Calculated properties

compound & symmetry & method & result & experimental value \\
\hline
CaCN$_2$ & R-3m, #166 & HSE06 & magnetization M 0.0 μ_B/atom & - \\
ottemannite Sn2S3 & Pnma & a calculation of effective masses (r2SCAN on HSE06+D3's structure, without spin-orbit coupling) & ⟨m$_h$*⟩ 0.81 m_0; m$_h$* along the lightest direction 0.56 m_0; largest principal effective mass of holes 2.18 m_0; DOS effective mass m$_d$* for holes 1.33 m_0; separation ΔE between the top valence band and the next lower band at the hole band edge 0.27 eV; closest approach in energy of the top valence band to the next lower band around the VBM 0.00 eV & - \\
MgP$_2$ & Pna2$_1$, #33 & r²SCAN & r2SCAN electron-phonon coupling constant λ at a doping of 0.1 electrons per atom 0.46; logarithmic moment ω$_{log}$ of the r2SCAN Eliashberg spectral function at a doping level of 0.1 e⁻/atom 22.4 meV; T$_c$ (anisotropic, r2SCAN, 0.1 e⁻/atom doping) 1.9 K; superconducting critical temperature T$_c$ with 0.1 added electrons per atom in r2SCAN 2.0 K & - \\
cubic CaF$_2$ & - & r²SCAN & mass density 3.22 g/cm3; ΔE vs. competing phases -1359 meV per atom; atomization energy per atom 5.53 eV per atom & density 3.2 g/cm³ (fluorite), cohesive energy 1548 kJ/mol (298 K, enthalpy of atomization at 25 C) \\